DFT results

[r2SCAN] rutile vanadium(IV) oxide(001) slab (#136), 4.3 Å thick film: EA = 5.14 eV
[PBE+D4] wurtzite AlN (P63mc), (10-10) surface, 13.5 Å film: EA = 2.85 eV; vs expt.: AlN (P63mc): electron affinity 1.9 eV
[r2SCAN+D3(BJ)] SnSSe (#186), 2D sheet, layer count 1 (remark: doubtful): EA = 5.33 eV
[PBEsol] scheelite-type zirconium orthogermanate(001) slab, 10.5 Å thick film: EA = 3.64 eV
[HSE06@PBE] rubidium silicofluoride(110) slab (#225), 12.2 Å thick film: EA = 1.14 eV
[r2SCAN] rocksalt cadmium monosulfide(110) slab, 13.3 Å thick film: EA = 4.89 eV; vs expt.: CdS (P63mc): electron affinity 432 kJ/mol, or 4.48 eV (300 K)
[HSE06@PBE] elpasolite dipotassium sodium aluminum hexafluoride(110) slab, 11.5 Å thick film: EA = 1.76 eV
[PBE] ZnSiPAs(112̄0) slab (#160), 7.8 Å thick film: EA = 4.81 eV
[PBE0@PBE] ordered Ga₀.₈Al₀.₂P(100) slab (#44), 7.8 Å thick film: EA = 3.55 eV
[PBEsol] MgGaAlO₄(112̄0) slab (#160), 6.3 Å thick film: EA = 3.61 eV
[LDA] Ge₂Al₂Se₅ (#164), 2D sheet, layer count 1: EA = 5.42 eV
[LDA] cadmium(II) selenide, (110) slab, approx. thickness 9 Å, S instead of the outermost Se: EA = 4.90 eV